formula, symmetry, functional, remark, result
Fe3Ni, P4/mmm, r2SCAN meta-GGA, -, interband ε_2 at 3 eV 15; interband ε_2 at 5 eV 6.0
La3SiTe2, "Immm, No. 71", r²SCAN+rVV10, -, Si-site V_zz 1.45 ×10²¹ V/m²; EFG asymmetry parameter η at the Si site 0.56; Te-site V_zz -3.86 ×10²¹ V/m²; EFG asymmetry parameter η at the Te site 0.15
ScCu, "Pnma, No. 62", r2SCAN meta-GGA, -, interband ε_2 at 3 eV 9.2; interband ε_2 at 5 eV 7.4
MnPd2Pt9, P4/mmm, r2SCAN meta-GGA, "metallic, and in good metals electrons carry most of the heat", K/G 3.37; longitudinal sound velocity 4.26 km s⁻¹; transverse sound velocity 1.96 km s⁻¹; average speed of sound 2.21 km s⁻¹; Debye temperature T_D 266 K; κ_min 0.75 W/mK